{"formula": "Ga₃Mg₂Pd₂", "sg": "C2/m", "case": "(001)-oriented surface, thickness t = 12.4 Å", "xc": "WC", "remark": "doubtful: it includes the strain energy of another functional's geometry", "surface energy [J m⁻²]": 1.41}
{"formula": "Bi₂Se₂Te", "sg": "Immm", "case": "(100)-oriented surface, thickness t = 12.7 Å", "xc": "PBEsol", "surface energy [J m⁻²]": 0.31}
{"formula": "MoTi₄", "sg": "I4/m", "case": "(101)-oriented surface, thickness t = 8.7 Å", "xc": "SCAN+rVV10", "remark": "doubtful: it includes the strain energy of another functional's geometry", "surface energy [J m⁻²]": 2.51}
{"formula": "Sc3SbSe2", "sg": "C2/c", "case": "(010) surface, 5.9 Å film", "xc": "r2SCAN", "surface energy [J m⁻²]": 0.92}
{"formula": "Bi₂O₂Se₃Sr₂", "sg": "C2/m", "case": "(010)-oriented surface, thickness t = 8.1 Å", "xc": "PET-OMAD-S (machine-learned potential)", "surface energy [J m⁻²]": 0.56}
{"formula": "ordered InP₀.₅Sb₀.₅", "sg": "P2₁/m", "case": "(010)-oriented surface, thickness t = 8.3 Å", "xc": "WC", "remark": "doubtful: it includes the strain energy of another functional's geometry", "surface energy [J m⁻²]": 0.53}
{"formula": "Cl₆NbRb₂", "sg": "Fm3̄m", "case": "(111)-oriented surface, thickness t = 17.2 Å", "xc": "WC", "remark": "doubtful: it includes the strain energy of another functional's geometry", "surface energy [J m⁻²]": 0.08}
{"formula": "B₂BaRh₂", "sg": "I4/mmm", "case": "(101)-oriented surface, thickness t = 7.3 Å", "xc": "PBEsol", "surface energy [J m⁻²]": 1.57}
{"formula": "BPd₂", "sg": "Pnnm", "case": "(001)-oriented surface, thickness t = 4.7 Å", "xc": "r²SCAN+SOC", "surface energy [J m⁻²]": 2.04}
{"formula": "Au₈Cu", "sg": "I4/mmm", "case": "(001)-oriented surface, thickness t = 5.9 Å", "xc": "r2SCAN", "surface energy [J m⁻²]": 1.15}
{"formula": "LiTlSe2", "sg": "I-42d", "case": "(110) surface, 4.2 Å film", "xc": "PBEsol", "surface energy [J m⁻²]": 0.28}
{"formula": "F₆RhZn", "sg": "R3̄", "case": "(101̄0)-oriented surface, thickness t = 5.8 Å", "xc": "PET-OMat-S (machine-learned potential)", "surface energy [J m⁻²]": 0.32}